{"formula": "bare amorphous HfO2", "case": "reaction Ru(dmbd)(CO)3 → RuC9H10O3* (in which its C bonds to the surface's O; Ru(dmbd)(CO)3 = tricarbonyl(2,3-dimethylbutadiene)ruthenium), 1.19 nm² cell, gas at 10 Pa", "xc": "transition-state theory on HSE06-D3(BJ)//r2SCAN+rVV10", "remark": "r2SCAN+rVV10 missed its lab check on sticking probabilities; one patch of a glass that a learned potential made; the product can fall back, so it assumes a further step that takes 1 s", "log10 of the net rate per site in s⁻¹, ignoring competing reactions (150 °C)": 1.2, "log10 of the net rate per site in s⁻¹, ignoring competing reactions (250 °C)": -1.9, "log10 of the net rate per site in s⁻¹, ignoring competing reactions (350 °C)": -4.3, "log10 of the net rate per site in s⁻¹, ignoring competing reactions (450 °C)": -6.1}
{"formula": "native oxide of molybdenum, modeled as amorphous MoO₃ with 4.1 OH per nm²", "case": "reaction Ru(EtCp)(dmpd) → RuC14H20* (in which its Ru-C bond parts; Ru(EtCp)(dmpd) = (2,4-dimethylpentadienyl)(ethylcyclopentadienyl)ruthenium), 1.46 nm² cell, gas at 10 Pa", "xc": "transition-state theory on optB88-vdW//r2SCAN+rVV10", "remark": "r2SCAN+rVV10 missed its lab check on sticking probabilities; a spin crossing wasn't calculated; an approximate top, which may be no true saddle; an electron probably moves on adsorption; its electronic state is in doubt; one patch of a glass that a learned potential made; the adsorbed molecule is an ion; the path was followed in a higher electronic state; with estimated vibrations", "Arrhenius activation energy of the reaction from the adsorbed state (250 °C) [eV]": 0.72, "log10 of the rate constant of the reaction from the adsorbed state in s⁻¹ (250 °C)": 5.3, "log10 of the forward rate per site in s⁻¹, ignoring the reverse reaction (250 °C)": 4.1}
{"formula": "a-SiO₂ with an OH site density of 4.1 sites/nm²", "case": "bis(hexafluoroacetylacetonato)copper adsorbed on a full inhibitor layer of (dimethylamino)trimethylsilane (bound by SiMe3(NMe2) + H* → SiC3H9* + C2H7N; 2.8 per nm²), less one molecule per cell,, 1.45 nm² cell", "xc": "transition-state theory on rev-vdW-DF2//r2SCAN+rVV10", "remark": "not checked against measurements; one patch of a glass that a learned potential made; the slab has a lower form; with estimated vibrations", "Arrhenius activation energy of molecular desorption (250 °C) [eV]": 0.72, "log10 of the rate constant of molecular desorption in s⁻¹ (150 °C)": 9.9, "log10 of the rate constant of molecular desorption in s⁻¹ (250 °C)": 11.5, "log10 of the rate constant of molecular desorption in s⁻¹ (350 °C)": 12.6}
{"formula": "clean TiN(100)", "case": "bis(acetylacetonato)dicarbonylruthenium adsorbed on a full inhibitor layer of bis(dimethylamino)dimethylsilane (bound by SiMe2(NMe2)2 → SiC4H12N* + C2H6N*; 1.1 per nm²), less one molecule per cell,, 1.78 nm² cell", "xc": "optB88-vdW//r2SCAN+rVV10", "remark": "not checked against measurements", "molecular adsorption energy (negative if bound) [eV]": -4.00}